crystal & functional & result \\
\hline
CH$_{3}$N(C)CH$_{2}$C/Ni(111) & rev-vdW-DF2 & closest C(ads)–Ni(surf) contact 1.82 angstrom; intramolecular C–C bond length of the adsorbed species 1.51 angstrom; largest C-N bond length inside the adsorbate 1.47 angstrom \\
CH$_{3}$CCH$_{2}$N(CH$_{3}$)CH$_{3}$ on Al/Ni-terminated NiAl(110) & rev-vdW-DF2 & closest C(ads)–Ni(surf) contact 2.04 angstrom; closest C(ads)–Al(surf) contact 2.04 angstrom; closest N(ads)–Al(surf) contact 2.13 angstrom; r$_{max}$(C–C), adsorbate-internal bonds 1.53 angstrom; largest C-N bond length inside the adsorbate 1.52 angstrom \\
CH$_{3}$NHC adsorbed at the Ni-terminated (100) face of δ-Ni$_{2}$Si, with axes b < a < c & rev-vdW-DF2 & closest C(ads)–Ni(surf) contact 1.89 angstrom; closest C(ads)–Si(surf) contact 1.91 angstrom; closest N(ads)–Ni(surf) contact 2.03 angstrom; largest C-N bond length inside the adsorbate 1.48 angstrom; intra-adsorbate N–H bond length 1.02 angstrom; intra-adsorbate C–H bond length 1.10 angstrom \\